First-principles data

r2SCAN with spin–orbit coupling gives positive charge carriers (holes) in PdIn6Ga2O8 (Fm-3m, No. 225) (remark: The undoped crystal's own electrons and holes change the coefficient by 10 μV/K or more up to 10¹⁸ per cm³ at 900 K, and the second set's often at heavier doping and lower temperature too. Those values hang on the gap, and on giving electrons and holes the same relaxation time. r2SCAN usually makes a gap too narrow. HSE06 gives these bands a gap of 1.86 eV; The holes are so heavy that they may hop rather than move in bands, which the calculation assumes) a maximum power factor per unit relaxation time (PF/τ) at 300 K of 32 ×10¹⁰ W/(m K² s), a maximum power factor per unit relaxation time (PF/τ) at 600 K of 40 ×10¹⁰ W/(m K² s) and a maximum power factor per unit relaxation time (PF/τ) at 900 K of 41 ×10¹⁰ W/(m K² s).

HSE06 with spin–orbit coupling gives holes in BiInAl2S6 (C2/c) a maximum power factor per unit relaxation time (PF/τ) at 300 K of 4.5 ×10¹⁰ W/(m K² s), a maximum power factor per unit relaxation time (PF/τ) at 600 K of 11 ×10¹⁰ W/(m K² s) and a maximum power factor per unit relaxation time (PF/τ) at 900 K of 15 ×10¹⁰ W/(m K² s).